Computed values

At the DD-PBE0 on HSE06 geometries level, an interstitial Ir atom (Ir_{i}) in monoclinic HfO2 (charge +2, spin 1/2, about Ci symmetry, nucleus: Hf with 7 O at 2.04 to 2.25 Å and 1 Ir at 2.58 Å, 2.58 Å from the atom with the most spin, mean of 2 alike) (remark: hardly checked against measurements for such a metal; the isotropic part lacks core polarization) shows an A_iso(¹⁷⁷Hf) of -4.00 MHz and a ¹⁷⁷Hf dipolar HFC A_dip (A∥ = A_iso + 2A_dip) of 0.49 MHz.